Computed values

Q: What does r²SCAN on r²SCAN+rVV10 geometries give for a surface Al atom (bonded to 6 Ru and 3 Al, and to Cl of the adsorbate; level with the adsorbate-free surface's top heavy atom) beside reacted SiHCl3 (split into Cl2Si (on Ru), H (on Ru) and Cl (on Al and Ru)) on clean (110) surface of RuAl (coverage 1.00 per nm²) (remark: other products may be lower)?
A: The Bader charge of Al (ground state) is 1.87 e and the Bader charge of Al (with the core hole, counting its charge) is 0.54 e.

Task: estimate the optB88-vdW//r²SCAN+rVV10 result for HfCl4 adsorbed on a full inhibitor layer of butanoic acid (bound by nPrCOOH + OH* → C4H7O2* + H2O; 3.4 per nm²), less one molecule per cell, on amorphous SiO₂ with 4.1×10¹⁴ OH/cm² (1.45 nm² cell) (remark: not checked against measurements; one patch of a glass that a learned potential made; the slab has a lower form).
Answer: molecular adsorption energy (negative if bound) -1.78 eV

Q: What does CCSD(T)//ωB97X-D3(BJ) give for the gas-phase dissociative electron attachment e⁻ + AlMeBr2 → AlBr2 + CH3⁻ (remark: not checked against measurements)?
A: The thermochemical threshold energy at 0 K is 3.46 eV.

Task: estimate the harmonic transition-state theory on r²SCAN+rVV10//rev-vdW-DF2 result for the reaction RuO4* → RuO3* + O* on Ru(0001) precovered with 9.8 O per nm² (1.02 nm² cell) (remark: the same calculation in rev-vdW-DF2 missed its lab check on clean surfaces' barriers; the saddle has no imaginary mode on a rigid slab; the layer rearranges into a higher form than its reference, and a lower one may exist).
Answer: log10 of the forward rate constant in s⁻¹ (200 °C) 11.3, log10 of the forward rate constant in s⁻¹ (300 °C) 11.5, log10 of the forward rate constant in s⁻¹ (400 °C) 11.7, log10 of the backward rate constant in s⁻¹ (300 °C, per site at unit coverages) 2.3 and log10 of the reaction probability per collision from the gas (300 °C, if the layer doesn't block it) 0.0

Q: What does r²SCAN give for Zr on Rh's site at the antiphase boundary on (110) in RhAl (Pm-3m) (with a shift of 1/2[1-11], after sliding sideways from the ideal structure) (remark: not checked against measurements)?
A: The segregation energy (on the site nearest the fault plane, negative if bound) is -1.453 eV.

Q: What does HISS give for V_O defect in the interface region of a-SiO₂ on a-InGaZnO₄ (6.4 Å into the amorphous InGaZnO4 from interface 1) (remark: one site in one model; one charge is only metastable; the glass itself may hold the carrier; a nearby site is lower; a lower state of another sort isn't counted; a lower structure may be missing; the same calculation in HSE06 missed its lab check)?
A: The transition level above valence band of amorphous InGaZnO4 (+2/+1) is 3.77 eV.

Q: What does r²SCAN+rVV10 give for t-phase (P42/nmc) ZrO₂ with Al and Gd dopants on 3.12% and 3.12% of the cation sites and compensating vacancies on 1.56% of the O sublattice (stress-free, one quasi-random Zr30AlGdO63 cell)?
A: The effective coordination number of O is 3.2 and the mean bond length of O is 2.138 Å.

Task: estimate the rev-vdW-DF2//r²SCAN+rVV10 result for adsorbed NH₃ on a bare β-Ga₂O₃ (010) surface (coverage 0.73 per nm², intact) (remark: the surface is metastable, as it has a lower form).
Answer: adsorption energy (negative if bound) -1.82 eV

Q: What does B2GP-PLYP-D3(BJ)//ωB97X-D3(BJ) give for the CH₂FCF₂ + H⁻ channel of DEA to gaseous CH₂FCHF₂ (parent molecule: 1,1,2-trifluoroethane) (remark: not checked against measurements)?
A: The thermochemical threshold energy at 0 K is 3.70 eV.

Q: What does HSE06 on r²SCAN geometries give for an O atom (bonded to 1 Ga and 2 Zn; 3.19 Å from the defect) at an O vacancy (charge +2; the missing O was bonded to 3 Ga; nearest metals Ga at 1.9 Å, Ga at 1.9 Å, Ga at 2.4 Å, Zn at 2.7 Å and Zn at 3.1 Å) in amorphous InGaZnO_x (In/Ga/Zn molar ratio 1/3/2) (remark: such values missed their lab check; a learned potential made the glass)?
A: The quadrupole coupling C_Q of ¹⁷O is 4.56 MHz.

Q: What does HSE06 on r²SCAN+rVV10 geometries give for layered hexagonal (held flat) GaN with In on 33.3% of the cation sites (clamped to the wurtzite phase's (0001) plane at -1% biaxial strain, one quasi-random Ga32In16N48 cell) (remark: not checked against measurements)?
A: The energy relative to the wurtzite film is 563.1 meV per formula unit.

Q: What does RPBE//rev-vdW-DF2 give for the elementary step SiCl₂I* + * → SiClI* + Cl* on tetragonal WSi₂(112) with Si termination (remark: not checked against measurements)?
A: The reaction energy (each species adsorbed separately) is -0.29 eV.

Q: What does PBEsol on r²SCAN geometries give for a single La impurity atom in glassy SiO₂ with 1 OH group to 6 Si (charge 0, mean over cells' lowest sites) (remark: not checked against measurements; the glass is a bond-switching model)?
A: The solution energy (against bulk La) is -1.28 eV and the solution energy (against a free La atom) is -6.03 eV.

Task: estimate the a mean-field microkinetic model on r²SCAN+rVV10//rev-vdW-DF2 (worse than guessing on published processes) result for thermal ALD of TiSi2 on Si-terminated C54-TiSi2(111) from Ti(CH3CH(CH3)O)4, then SiH2Cl2 (doses: 10 Pa for 2 s then 100 Pa for 10 s, with 5 s purges) (remark: this model missed its lab check; the model has no sink for the precursor's carbon, so any that stays limits growth; saturation is unsure, as dense layers rebuild the surface; no growth of TiSi2, with solid SiC favoured; that may be false, as this functional puts deposition too far uphill; not yet steady).
Answer: net Si growth per cycle (100 °C) 0.0066 atoms/nm² and net Ti growth per cycle (100 °C) 0.00 atoms/nm²

Task: estimate the r²SCAN+rVV10 result for the coincidence interface of C54 TiSi2(001) with bcc Ta(110) (matched at 6:15 surface cells, rotated by 10.7°, Ta strained by 1.6% and 0.2%, with a the shortest axis and c the longest) (remark: the same calculation in r2SCAN missed its lab check; an idealized interface).
Answer: work of adhesion 4.49 J/m² and work of separation (each face keeping its interfacial atoms) 4.50 J/m²

Task: estimate the rev-vdW-DF2//r²SCAN+rVV10 result for the reaction O-H* + AlCl3 → O-AlCl2* + HCl (first ligand exchange) on 2×1-reconstructed Ge(100) with OH and H sharing each dimer and no alternation of the OH side along the row (1.28 nm² cell) (remark: r2SCAN+rVV10 missed its lab check on barriers).
Answer: activation barrier (from the adsorbed state) 0.85 eV, transition-state energy (relative to the separated reactants) -1.34 eV, reverse barrier (from an intermediate) 0.19 eV and overall barrier (largest rise from any state to a later one, desorption included) 1.06 eV

Task: estimate the DLPNO-CCSD(T)/CBS//B3LYP-D4 plus ωB97M-V/SMD solvation with no outer waters and a literature proton hydration energy result for [GeCl₃(OH)₂]⁻ + H₂O = [GeCl₃(OH)₃]²⁻ + H⁺ (aqueous) (remark: the same calculation in ωB97M-V/SMD missed its lab check; the method's mean absolute error on like measurements is 4.4 log units).
Answer: pKa at 25 °C 16.0

Task: estimate the ωB97M-V//ωB97X-D3(BJ) result for gaseous W(CO)3 (name: tricarbonyltungsten) (remark: not checked against measurements).
Answer: vertical ionization energy 7.93 eV, adiabatic ionization energy 7.76 eV, vertical electron affinity 1.62 eV, adiabatic electron affinity 1.68 eV and anion vertical detachment energy 1.74 eV

Task: estimate the r²SCAN+rVV10 with PBEsol's Born charges and ε∞ result for RP-structured Sr₂ZrO₄ ((001) film at 0% biaxial strain, space group P42/ncm, the ideal Ruddlesden-Popper cell's axes a ≤ b, single domain at 0 K and fixed strain) (remark: not checked against measurements).
Answer: permittivity between fields of ±1 MV/cm (normal to the film) 14.9, polarization induced by 1 MV/cm (normal to the film) 1.23 μC/cm² and energy density stored at 1 MV/cm (normal to the film) 0.62 J/cm³

Q: What does LAK on r²SCAN geometries give for an In atom (neighbours O at 2.11, 2.14, 2.31, 2.41 and 2.57 Å; nearest metal Zn at 3.01 Å; 1.86 Å from the defect) with the most spin in its sphere at an O vacancy (charge +1; the missing O was bonded to 2 In, 1 Ga and 1 Zn; nearest metals In at 1.9 Å, Zn at 2.2 Å, In at 2.4 Å, Ga at 2.6 Å and Ga at 3.7 Å) in amorphous InGaZnO_x (In/Ga/Zn molar ratio 2/3/1) (remark: not checked against measurements; a learned potential made the glass; it may ionize in a larger cell; the isotropic part lacks core polarization; this form is never the stable one in HSE06)?
A: The isotropic ¹¹⁵In hyperfine coupling is 6068 MHz, the principal ¹¹⁵In hyperfine value (smallest in size) is 5987 MHz, the principal ¹¹⁵In hyperfine value (middle in size) is 5988 MHz and the principal ¹¹⁵In hyperfine value (largest in size) is 6229 MHz.

Task: estimate the RPBE//rev-vdW-DF2 result for the reaction SiCl₂F₂* → SiClF₂* + Cl* on Ru/Si-terminated CsCl-type RuSi(110).
Answer: energy of the transition state relative to the gas-phase reactant 1.39 eV

Task: estimate the r²SCAN ΔSCF on r²SCAN+rVV10 geometries result for a Cl atom (bonded to Al; accepting an H bond from O; one of 3 alike) of intact adsorbed AlCl3 on 4H-SiC(0001) with a monolayer of OH (one on each top Si site) (coverage 1.02 per nm²) (remark: not checked against measurements; an idealized termination).
Answer: core-level Cl 2p3/2 binding-energy shift (relative to Cl bonded to Al in gaseous AlCl3) -3.62 eV, initial-state part of the Cl 2p3/2 shift (relative to Cl bonded to Al in gaseous AlCl3) -2.24 eV and final-state (screening) part of the Cl 2p3/2 shift (relative to Cl bonded to Al in gaseous AlCl3) -1.38 eV

Q: What does a collision-limit estimate on PBE0-D3(BJ) give for the gas-phase reaction Co(hfac)3 → Co(hfac)2 + hfac (hfac: hexafluoroacetylacetonato) (remark: not checked against measurements; the functionals disagree widely)?
A: The log10 of an upper bound on the high-pressure rate constant in s⁻¹ (200 °C) is 4.9, the log10 of an upper bound on the high-pressure rate constant in s⁻¹ (300 °C) is 8.2 and the log10 of an upper bound on the high-pressure rate constant in s⁻¹ (400 °C) is 10.6.

Q: What does rev-vdW-DF2 give for SiCl* on Ni/Si-terminated NiSi(111) with Si* preadsorbed at 13.0 nm⁻² (1.16 nm² cell) (remark: this method missed its lab check on clean surfaces)?
A: The formation energy (against SiH4(g), HCl(g) and H2(g)) is -1.14 eV and the change in adsorption energy from the clean surface (positive if weaker) is 0.74 eV.